Computed values

An O atom (neighbours Ga at 1.83 Å (which has 4 O), Zn at 1.98 Å (4 O), In at 2.16 Å (5 O), Zn at 2.49 Å (5 O)) in amorphous InGaZnO4 of low density (5.53 g/cm³) (defect-free, quenched sample 6, 1 eV broadening, energy scale calibrated to ZnO's measured peak) was studied in r²SCAN with a full core hole (remark: such values missed their lab check; a learned potential made the glass), where its E_onset (O K-edge, σ = 0.25 Mb) equals 532.13 eV, its centre of gravity of the oxygen K-edge X-ray absorption spectrum over 528–548 eV equals 538.40 eV, its energy position of peak 1 of 2 in the O K-edge X-ray absorption near-edge structure equals 534.2 eV and its absorption peak position E_peak at the O K edge (peak 2 of 2) equals 537.9 eV.